| crystal | space group | theory | remark | CBM effective mass [m0] |
|---|---|---|---|---|
| MgAg2SiSe4 | I-42m | r2SCAN | - | 0.17 |
| double half-Heusler Ti2Ni2InSb | - | r²SCAN+rVV10 | doubtful | 0.75 |
| YLuV2O8 | I-4 | PBEsol | - | 2.47 |
| InGaBi2O8 | P-1 | HSE06 | - | 0.22 |
| RbK3Se2 | P-4m2 | r2SCAN | - | 0.34 |
| NaScAg2Cl6 | R3 | LDA | doubtful | 2.28 |
| HfSe2Br2 | C2/m | rVV10 | - | 0.46 |
| Al6PAs4Sb | P3m1 | HISS | - | 0.37 |
| Cs2PtCl2Br2 | Pmm2 | r2SCAN | doubtful | 1.05 |
| CsKLi2ZrSe4 | P2 | TASK | doubtful | 2.07 |
| Ga5NP4 | I-4 | MGGAC | doubtful | 0.36 |
| Mg2NBr | R-3m | r2SCAN | - | 0.22 |
| ilmenite-type CaPbO3 | - | r2SCAN | - | 0.38 |
| As4Se3Te3 | Cm | HLE17 | - | 0.16 |
| FrMnBr3 | P6_3/mmc | r²SCAN+rVV10 | not the ground state | 1.38 |
| Ga4AlSbAs4 | R3m | TASK | - | 0.09 |